## Rh grown on Rh(111) by thermal MeCpRh(CHD)/N2O ALD, doses: 10 Pa for 2 s then 100 Pa for 10 s, with 5 s purges, chd: 1,3-cyclohexadiene
a mean-field microkinetic model on rev-vdW-DF2 (worse than guessing on published processes) results
remark: this model missed its lab check; the model has no sink for the precursor's carbon, so any that stays limits growth; no growth of Rh, with solid C favoured; that may be false, as this functional puts deposition too far uphill
net areal density of Rh atoms added per cycle at 100 °C: 0.00 atoms/nm²